First-principles data

Task: estimate the B2GP-PLYP-D3(BJ)//ωB97X-D3(BJ) result for the gas-phase ion-pair formation e⁻ + AsH2(NEtMe) → AsH(NEtMe)⁺ + H⁻ + e⁻ (remark: not checked against measurements).
Answer: thermochemical onset at 0 K 8.80 eV

Task: estimate the CCSD(T)//ωB97X-D3(BJ) result for the gas-phase dissociative electron attachment e⁻ + OsOF → OsF + O⁻ (remark: not checked against measurements; some of this molecule's thresholds have a large triples correction; includes a large, rough spin-orbit shift).
Answer: thermochemical onset at 0 K 4.66 eV

Task: estimate the ωB97M-V//ωB97X-D3(BJ) result for the reaction SiH₃(NH₂)(g) + e⁻ → SiH₃⁻(g) + NH₂(g) (remark: not checked against measurements).
Answer: thermochemical onset at 0 K 2.95 eV

Q: What does CCSD(T)//ωB97X-D3(BJ) give for dissociative electron ionisation of an isolated AsF₃ molecule giving neutral AsF₂, F⁺ and 2 outgoing electrons (remark: not checked against measurements)?
A: The thermochemical onset at 0 K is 22.36 eV.

Q: What does r²SCAN-D4//ωB97X-D3(BJ) give for e + TaO₂Cl → Cl + TaO₂+ + 2e (dissociative ionization, gas phase) (remark: not checked against measurements)?
A: The thermochemical onset at 0 K is 13.32 eV.

Task: estimate the r²SCAN-D4//ωB97X-D3(BJ) result for the gas-phase electron-impact dissociative ionization Fe(CO) + e⁻ → Fe⁺ + CO + 2e⁻ (remark: not checked against measurements; a ground state's spin is unsure; the neutral has a lower form).
Answer: thermochemical onset at 0 K 8.90 eV

Q: What does r²SCAN-D4//ωB97X-D3(BJ) give for the gas-phase ion-pair formation e⁻ + HCOOMe → O2CH⁻ + CH3⁺ + e⁻ (parent molecule: methyl formate) (remark: not checked against measurements)?
A: The thermochemical onset at 0 K is 10.30 eV.

Task: estimate the ωB97M-V//ωB97X-D3(BJ) result for the gas-phase dissociative ionization e⁻ + SbMe2(NCO) → SbMe2 + NCO⁺ + 2 e⁻ (remark: not checked against measurements).
Answer: thermochemical onset at 0 K 15.16 eV

Task: estimate the PBE0-D3(BJ)//ωB97X-D3(BJ) result for the gas-phase dissociative electron attachment e⁻ + ZrCl3(dmp) → ZrCl3 + dmp⁻ (dmp: 3-dimethylaminopropyl) (remark: not checked against measurements).
Answer: thermochemical onset at 0 K 3.76 eV

Q: What does B2GP-PLYP-D3(BJ)//ωB97X-D3(BJ) give for the gas-phase ion-pair formation e⁻ + Co(EtCp)H → CoH⁺ + EtCp⁻ + e⁻ (remark: not checked against measurements)?
A: The thermochemical onset at 0 K is 9.46 eV.

Q: What does ωB97M-V//ωB97X-D3(BJ) give for the gas-phase dissociative electron attachment e⁻ + Rh(dmae) → Rh⁻ + dmae (dmae: 2-dimethylaminoethoxo) (remark: not checked against measurements; a ground state's spin is unsure; spin-contaminated; an atom's spin-orbit lowering may be too small)?
A: The thermochemical onset at 0 K is 2.40 eV.

Q: What does B2GP-PLYP-D3(BJ)//ωB97X-D3(BJ) give for the loss of F⁻ from SiFClBr on gas-phase electron attachment to leave neutral SiClBr (remark: not checked against measurements)?
A: The thermochemical onset at 0 K is 1.29 eV.

Q: What does PBE0-D3(BJ)//ωB97X-D3(BJ) give for the gas-phase dissociative ionization e⁻ + Ti(MeCp)I3 → Ti(MeCp)I2 + I⁺ + 2 e⁻ (remark: not checked against measurements; includes a large, rough spin-orbit shift)?
A: The thermochemical onset at 0 K is 12.63 eV.

Task: estimate the ωB97M-V//ωB97X-D3(BJ) result for the loss of Br⁻ from WBr₄ on gas-phase electron attachment to leave neutral WBr₃ (remark: not checked against measurements).
Answer: thermochemical onset at 0 K -0.09 eV

Q: What does PBE0-D3(BJ)//ωB97X-D3(BJ) give for dissociative electron ionisation of an isolated WI₅ molecule giving neutral WI₄, I⁺ and 2 outgoing electrons (remark: not checked against measurements; includes a large, rough spin-orbit shift)?
A: The thermochemical onset at 0 K is 11.63 eV.

Task: estimate the B2GP-PLYP-D3(BJ)//ωB97X-D3(BJ) result for e + PtOBr₂ → Br + PtOBr+ + 2e (dissociative ionization, gas phase) (remark: not checked against measurements; a ground state's spin is unsure).
Answer: thermochemical onset at 0 K 11.95 eV

Q: What does PBE0-D3(BJ)//ωB97X-D3(BJ) give for the gas-phase dissociative ionization e⁻ + BMe2(OSiH3) → BMe(OSiH3)⁺ + CH3 + 2 e⁻ (remark: not checked against measurements)?
A: The thermochemical onset at 0 K is 9.85 eV.

Task: estimate the ωB97M-V//ωB97X-D3(BJ) result for the formation of the V(OH)₂⁺/OH⁻ ion pair in electron collisions with free V(OH)₃ molecules (remark: not checked against measurements).
Answer: thermochemical onset at 0 K 9.78 eV

Task: estimate the ωB97M-V//ωB97X-D3(BJ) result for the gas-phase dissociative ionization e⁻ + SiH3Et → SiH2Et⁺ + H + 2 e⁻ (remark: not checked against measurements).
Answer: thermochemical onset at 0 K 10.89 eV

Task: estimate the CCSD(T)//ωB97X-D3(BJ) result for the loss of S⁻ from RuS₃ on gas-phase electron attachment to leave neutral RuS₂ (remark: not checked against measurements; some of this molecule's thresholds have a large triples correction; a ground state's spin is unsure).
Answer: thermochemical onset at 0 K 2.06 eV

Task: estimate the ωB97M-V//ωB97X-D3(BJ) result for the gas-phase dissociative electron attachment e⁻ + Al(C5Me5) → Al + C5Me5⁻ (remark: not checked against measurements).
Answer: thermochemical onset at 0 K 2.63 eV

Q: What does CCSD(T)//ωB97X-D3(BJ) give for dissociative electron ionisation of an isolated CoI₃ molecule giving neutral CoI₂, I⁺ and 2 outgoing electrons (remark: not checked against measurements; a large triples correction; includes a large, rough spin-orbit shift)?
A: The thermochemical onset at 0 K is 11.18 eV.

Task: estimate the B2GP-PLYP-D3(BJ)//ωB97X-D3(BJ) result for the gas-phase dissociative ionization e⁻ + Rh(allyl)2 → Rh(allyl) + allyl⁺ + 2 e⁻ (remark: not checked against measurements).
Answer: thermochemical onset at 0 K 10.53 eV

Task: estimate the r²SCAN-D4//ωB97X-D3(BJ) result for the gas-phase dissociative ionization e⁻ + AlMe(nBu) → AlMe + nBu⁺ (rearranged) + 2 e⁻ (remark: not checked against measurements).
Answer: thermochemical onset at 0 K 8.89 eV